With r2SCAN+SOC, we obtain for the IrPtGe2(010) surface (space group P2_1/m, No. 11) (3.7 Å thick layer) a near-Fermi-level density of states (DOS, window half-width ≈ 0.2 eV) of 0.560 states/eV per atom. With DFT-HSE06, we obtain for Zr4NbN4 (space group I4/m) a near-Fermi-level density of states (DOS, window half-width ≈ 0.2 eV) of 0.248 states/eV per atom. With N12, we obtain for the (110) surface of Y2PdGa (space group P4/mmm) (12.4 Å film) (remark: doubtful) a near-Fermi-level density of states (DOS, window half-width ≈ 0.2 eV) of 0.703 states/eV per atom. Calculations on the TiRu3P2(010) surface (space group Pmc2_1, No. 26) (13.6 Å thick layer) with DFT (LDA) (remark: doubtful: the average over energy may be far from the value at the Fermi level itself, and can even change the other way) yield a near-Fermi-level density of states (DOS, window half-width ≈ 0.2 eV) of 0.513 states/eV per atom. Calculations on a film with its surfaces parallel to the (001) planes of Hf2Pd2Au (thickness t ≈ 10 Å (ordered-cell indices), Ag substitution at the outermost Au sites) with HISS yield a near-Fermi-level density of states (DOS, window half-width ≈ 0.2 eV) of 0.486 states/eV per atom. With DFT-PBEsol, we obtain for a film with its surfaces parallel to the (101) planes of SrNi4Sn2 (thickness ≈ 8 Å, Pt substituted for the outermost Ni) a near-Fermi-level density of states (DOS, window half-width ≈ 0.2 eV) of 0.711 states/eV per atom. With HSE12s, we obtain for the (110) surface of VRh3Ga2 (space group P4/mmm) (4.0 Å film) a near-Fermi-level density of states (DOS, window half-width ≈ 0.2 eV) of 0.793 states/eV per atom. With r2SCAN+SOC, we obtain for the W2Mo(100) surface (space group I4/mmm, No. 139) (11.0 Å thick layer) a near-Fermi-level density of states (DOS, window half-width ≈ 0.2 eV) of 0.821 states/eV per atom. With DFT-HSE06, we obtain for the YNi4Sn6(001) surface (space group I-42m, No. 121) (9.3 Å thick layer) a near-Fermi-level density of states (DOS, window half-width ≈ 0.2 eV) of 0.419 states/eV per atom. Calculations on the NbW4(110) surface (space group C2/m, No. 12) (4.2 Å thick layer) with DFT-HSE06 yield a near-Fermi-level density of states (DOS, window half-width ≈ 0.2 eV) of 0.656 states/eV per atom. With DFT-PBEsol, we obtain for the (100) surface of La4HfAs5 (space group I4) (4.7 Å film) a near-Fermi-level density of states (DOS, window half-width ≈ 0.2 eV) of 0.678 states/eV per atom. With DFT-r2SCAN, we obtain for the ordered Hf0.5Ti0.5N(010) surface (space group Pmmn, No. 59) (6.6 Å thick layer) a near-Fermi-level density of states (DOS, window half-width ≈ 0.2 eV) of 0.367 states/eV per atom. Calculations on BaZnAlSi2 (space group I-4m2, No. 119) with DFT (LDA) yield a near-Fermi-level density of states (DOS, window half-width ≈ 0.2 eV) of 0.411 states/eV per atom. Calculations on Nb5Se2 (space group I4/mmm, No. 139) with DFT (LDA) yield a near-Fermi-level density of states (DOS, window half-width ≈ 0.2 eV) of 0.793 states/eV per atom. Calculations on BaZn2Si2 (space group I4/mmm) with DFT-PBEsol yield a near-Fermi-level density of states (DOS, window half-width ≈ 0.2 eV) of 0.189 states/eV per atom. Calculations on the Sr3Ti2O6(101) surface (space group I4/mmm, No. 139) (3.8 Å thick layer) with DFT-PBEsol yield a near-Fermi-level density of states (DOS, window half-width ≈ 0.2 eV) of 1.240 states/eV per atom. With DFT-r2SCAN, we obtain for a film with its surfaces parallel to the (110) planes of YAuAgIn (thickness ≈ 10 Å, Cu substituted for the outermost Ag) a near-Fermi-level density of states (DOS, window half-width ≈ 0.2 eV) of 0.449 states/eV per atom. Calculations on the (100) surface of AuAg2 (space group Immm) (7.1 Å film) with DFT-r2SCAN (remark: doubtful) yield a near-Fermi-level density of states (DOS, window half-width ≈ 0.2 eV) of 0.375 states/eV per atom. With DFT-HSE06, we obtain for the CaPd4Ge2(001) surface (space group P4_2/mnm, No. 136) (7.7 Å thick layer) a near-Fermi-level density of states (DOS, window half-width ≈ 0.2 eV) of 0.310 states/eV per atom. Calculations on the (11-20) surface of MnFeCoNi (space group P3m1) (7.3 Å film) with BEEF-vdW (remark: doubtful) yield a near-Fermi-level density of states (DOS, window half-width ≈ 0.2 eV) of 1.246 states/eV per atom, a spin polarisation of the electronic states near the Fermi level of -27.74 % and a maximum site-projected spin moment of 3.465 Bohr magnetons. Calculations on the Nb3VGa2C2(11-20) surface (space group P3m1, No. 156) (6.1 Å thick layer) with DFT-PBEsol yield a near-Fermi-level density of states (DOS, window half-width ≈ 0.2 eV) of 0.711 states/eV per atom. With DFT (LDA), we obtain for the Ca2PtAs2(110) surface (space group C2/m, No. 12) (7.9 Å thick layer) a near-Fermi-level density of states (DOS, window half-width ≈ 0.2 eV) of 0.499 states/eV per atom. Calculations on a (10-10) film of Sr6RhSb2 (about 8 Å thick (on the ordered crystal's own axes), with Na for the outermost Sr) with HISS+SOC yield a near-Fermi-level density of states (DOS, window half-width ≈ 0.2 eV) of 0.270 states/eV per atom. With DFT-r2SCAN, we obtain for the BaRhPtIn2(100) surface (space group P4/nmm, No. 129) (4.6 Å thick layer) a near-Fermi-level density of states (DOS, window half-width ≈ 0.2 eV) of 0.511 states/eV per atom.